Computed values

TaVSe5 in Pm
functional: PET-MAD-S 1.6 (machine-learned potential)
average volume per atom: 28.1 Å^3/atom